First-principles data

| Formula | Case | Functional | Remark | Result |
|---|---|---|---|---|
| one H2 molecule on freestanding O-doped porous graphene (pore of one missing six-atom ring, 6 substitutional O atoms at the rim) | at the transition state for passing through | r2SCAN+rVV10 | - | centre-of-mass height above the mid-plane of the sheet 0.00 angstrom; in-plane c.m. offset from the middle of the defect 0.00 angstrom; acute angle between the molecule's axis and the sheet's normal 87 degrees; sum of the net atomic Bader charges in the molecule 0.01 e; closest H(molecule)···O(sheet) contact 2.49 angstrom; H-H bond length in the molecule 0.741 Å |
| free-standing monolayer h-BN with one H-functionalized pore (six-atom ring vacancy, one H at each of the 6 rim sites) and a single CO2 molecule on the sheet | chemisorbed | r2SCAN+rVV10 | bonds of the sheet break open; the molecule pulls one of the sheet's atoms from its place; one such state, which may not be the lowest | centre-of-mass height above the mid-plane of the sheet 1.63 angstrom; in-plane c.m. offset from the middle of the defect 1.06 angstrom; acute angle between the molecule's axis and the sheet's normal 59 degrees; sum of the net atomic Bader charges in the molecule -0.94 e; closest O(molecule)···B(sheet) contact 1.42 angstrom; closest C(molecule)···H(sheet) contact 1.10 angstrom |